Ni<sub>2</sub>Ga<sub>2</sub>O<sub>5</sub> (space group Pmma) / r2SCAN+U / maximum atomic magnetic moment μ<sub>max</sub> 1.68 μ_B / μ<sub>0M</sub> 0.00 T / E(lowest non-FM order) − E(FM) -84 meV per magnetic atom